Silicon on the carbon site adjacent to oxygen in an interstitial position (Si(C)–O(i)) in 4H-silicon carbide [#186] (4H polytype, charge -1, spin 1/2, on the hexagonal site of C, about Cs symmetry, nucleus: Si with 4 C at 1.88 to 1.89 Å, 4.89 Å from the atom with the most spin) was studied in DFT-HSE06 (remark: this charge is never the stable one; the isotropic part lacks core polarization), where its ²⁹Si principal hyperfine coupling constant (smallest in magnitude) equals -23.7 MHz, its ²⁹Si hyperfine parameter A2 (principal values ordered by magnitude) equals -24.3 MHz and its silicon-29 hyperfine interaction along the principal axis of strongest coupling equals -30.6 MHz.